First-principles data

## In₂B₃P₄As [R3m, No. 160]
r2SCAN meta-GGA results
density of states N(E) averaged over approximately EF ± 0.2 eV: 0.178 states/eV per atom